DFT results

LuCu5 in F-43m, neutral Cu-on-Lu antisite, 24-atom cell
functional: DFT (PBE)
average nearest-neighbor outward relaxation at the defect site: -0.077 Å
maximum atomic displacement in the host lattice: 0.122 Å

Ni2GeSi in P21/m, (010) surface, 6.8 Å film
functional: DFT-LDA
vacuum work function: 4.88 eV